Calculations on a neutral missing vanadium atom (16-fold site) in V$_5$Cr (P6$_3$/mmc) (36-atom cell, V-rich) with r2SCAN yield a defect formation enthalpy ΔH$_f$ of 5.42 eV.

Calculations on a (100)-oriented Ir$_2$Si surface (Pnma) (5.3 Å film) with r2SCAN yield an average nearest-neighbor distance of 2.390 Å, a slab thickness between the outermost nuclei of 4.302 Å and a minimum atomic pair distance r$_{min}$ of 2.368 Å.

Calculations on substitutional Fe on the vanadium site in Mg$_2$VRh$_5$B$_2$ (P4/mbm) (1 in 4) with PBEsol yield a substitution energy of 0.47 eV.

With TM, we obtain for substitutional Cl on the Se site (site 2 of 4) in TaWSe$_2$Te$_2$ (P3m1) (1 in 12) (remark: doubtful: it includes the strain energy of another functional's geometry) a substitution energy of -0.72 eV.

With r2SCAN+D3(BJ), we obtain for IrBiO$_4$ (P2$_1$/c) a heat of formation of -1.03 eV per atom.

Calculations on RuPb$_8$ (P-62m) with LDA yield an electronic DOS in a window of about ±0.4 eV centered on the Fermi energy of 0.563 states/eV per atom.

Calculations on a (010) film of TaIr2 (about 12 Å thick) with MS-B86bl yield a calculated bandgap energy of 0.00 eV.

With PBEsol, we obtain for a (11-20)-oriented slab of BaAgSi (about 11 Å thick (on the ordered crystal's own axes), with Au for the outermost Ag) a work function of 3.26 eV.

Calculations on a (100)-oriented YRhAu$_2$ surface (I-4m2) (6.2 Å film) with HSE06 yield an electronic DOS in a window of about ±0.2 eV centered on the Fermi energy of 0.413 states/eV per atom.

Calculations on a neutral missing Ir atom (site 1 of 3) in Sr$_2$Ir$_4$AlGe$_3$ (P-4m2) (30-atom cell, from the pure elements) with TM (remark: doubtful: it includes the strain energy of another functional's geometry) yield a defect formation enthalpy ΔH$_f$ of 1.79 eV.

With r2SCAN+SOC, we obtain for a (001)-oriented Y$_4$ScAs$_5$ surface (I4/m) (8.5 Å film) an electron affinity χ of 3.80 eV.

Calculations on the (11-20) surface of CaMg2S3 (P-3m1) (9.4 Å film) with LDA yield a valence band maximum below the vacuum level of 4.91 eV.